Within PBEsol, TiMo2Co2Si3 (Cmcm) (remark: doubtful: it includes the strain energy of another functional's geometry) is found to have an E_mix (ref. Ti3Co2Si3 and Mo3Co2Si3, both Cmcm) of -57.62 meV per atom.